Compound & System & Theory & Remark & Integrated spin magnetization in the atom's Voronoi volume [electrons] \\
\hline
monoclinic HfO2 & vacancy–W complex (V_O–W_Hf), charge -2, spin 1, on the O site with 3 Hf at a mean 2.08 Å, about C1 symmetry, nucleus: Hf with 7 O at 2.05 to 2.26 Å, 3.73 Å from the atom with the most spin & r²SCAN on HSE06 geometries & the ground state is unsure & 0.011 \\